r²SCAN run on IGZO [P2/m, No. 10], vacancy–hydrogen complex (V_In–H_i), ordered alloy (remark: the host may rearrange around v_In–H_i(+1)) finished: (+1/-1) CTL above the VBM = -0.02 eV
r²SCAN+rVV10 with HSE06 band edges run on Ag2SiTe4Zn [I-4, No. 82], aluminum on the silicon site (AlSi) finished: (0/-1) CTL above the VBM = 0.04 eV, (0/-1) CTL below the CBM = 1.51 eV